crystal  symmetry  system  theory  remark  electron affinity [eV]
C9H7BrCuN3O2  P-1  (110) surface, ending in CuH over H, from the bulk band edges  r2SCAN+rVV10  -  3.48
Gd2Ti4O11(100)  C2/c  O termination above Gd, from the bulk band edges  HSE06  -  2.90
luzonite-type In0.25Ga0.75As(210)  -  a half-occupied layer of Ga termination above As, Ga (out of InGa) and As, from the bulk band edges  HSE06  -  3.99
Rb2S5 (rubidium pentasulfide)  P212121  (001) face, S termination above RbS, from the bulk band edges  HSE06  -  2.43
K2SnCl6  P21/c  (011) surface, ending in KCl over 4 Cl, from the bulk band edges  HSE06  -  3.93
CuMg5O6(131)  C2/m  CuMg5O6 termination above CuMg5O6, from the bulk band edges  r2SCAN  -  3.05
CoPtF6(01-12)  R-3  F termination above 2 F, from the bulk band edges  HSE06  -  5.67
Bi3NbO7(010)  C2221  O (out of 4 O) termination above 2 Bi, 3 O (out of 4 O) and 2 O, from the bulk band edges  r2SCAN  -  2.71
Sr2V2O7 (strontium pyrovanadate)  P-1  (001) face, O termination above O and SrO, from the bulk band edges  HSE06  -  2.90
Sr3As4  Fdd2  (010) surface, ending in SrAs over SrAs2, from the bulk band edges  r2SCAN+rVV10  -  2.79
LiBS2O8  Pc  (010) surface, ending in half a plane of O over O, O, O, S, B, Li, O, S, 2 O, O, O, 2 O, S, O, Li, B, S, O, O, O, 2 O and O, from the bulk band edges  HSE06  -  1.85
BaDyCuTe3(001)  Cmcm  a half-occupied layer of BaCuTe termination above Te, from the bulk band edges  HSE06  4f levels left out  3.55
Mg2Ti3O8(110)  C2/m  O termination above O and MgTi, from the bulk band edges  HSE06  -  3.82
Na3GaS3(10-2)  P21/c  Na termination above Na and 2 S, from the bulk band edges  HSE06  -  1.09
SbAsTe3  C2/m  (001) surface, ending in As over Te, from the bulk band edges  r2SCAN+rVV10  -  4.43
CaWON2(110)  Pmc21  O termination above N, from the bulk band edges  r2SCAN  -  4.13
SnIrS(010)  P21/c  Sn termination above S, from the bulk band edges  r2SCAN  -  4.55
Ba8In8O19(010)  Cm  Ba termination above In2O4, from the bulk band edges  HSE06  -  1.28
Rb3Au3Sb2(01-15)  R-3m  a half-occupied layer of Au termination above Sb, from the bulk band edges  r2SCAN+rVV10  -  2.31
Rb3MnH5(100)  I4/mcm  Rb termination above 2 H, from the bulk band edges  r2SCAN  -  -0.54
LaAsO4  I41/a  (001) surface, ending in 2 O over LaAs, from the bulk band edges  HSE06  -  1.99
Ca5Cu6O12(001)  P2/c  O termination above Ca, from the bulk band edges  r2SCAN  -  4.51
Pb2O3  R-3  (01-18) surface, ending in Pb over half a plane of O, half a plane of O, Pb, half a plane of O, Pb, half a plane of O, Pb, 2 O and Pb, from the bulk band edges  HSE06  -  3.50
Ag2SiTe3  Cc  (11-1) surface, ending in Ag over Ag and Te, from the bulk band edges  HSE06  -  4.32